Simulation summary

At the r2SCAN+rVV10 level, Ca4P (No. 221) shows a closest Ca–P contact distance of 2.83 angstrom and a d_NN(Ca–Ca) of 4.00 angstrom. According to r2SCAN+rVV10, NbS3 (No. 14) has a d_NN(S–S) of 2.01 angstrom and a closest Nb–S contact distance of 2.45 angstrom. At the r2SCAN+rVV10 level, RbPHSe3 (C2/m) shows a closest H–Se contact distance of 1.76 angstrom, a closest P–Se contact distance of 2.14 angstrom and a closest Rb–Se contact distance of 3.59 angstrom. At the r2SCAN+U level, CrVO3 (No. 2) shows a closest V–O contact distance of 1.96 angstrom and a closest Cr–O contact distance of 1.97 angstrom. At the r2SCAN+rVV10 level, CuMnSnTe3 (No. 11) shows a d_NN(Cu–Cu) of 2.45 angstrom, a closest Cu–Te contact distance of 2.56 angstrom, a closest Mn–Te contact distance of 2.77 angstrom and a closest Sn–Te contact distance of 3.01 angstrom. According to r²SCAN, Sc4RuSb (P21/m) has a closest Sc–Ru contact distance of 2.65 angstrom and a closest Sc–Sb contact distance of 2.93 angstrom. According to r²SCAN, Hf2ZrGeO8 (No. 121) has a closest Ge–O contact distance of 1.77 angstrom, a closest Hf–O contact distance of 2.03 angstrom and a closest Zr–O contact distance of 2.18 angstrom. At the r2SCAN+U+rVV10 level, RbCaCrCl6 (P-31c) shows a closest Cr–Cl contact distance of 2.37 angstrom, a closest Ca–Cl contact distance of 2.72 angstrom and a closest Rb–Cl contact distance of 3.23 angstrom.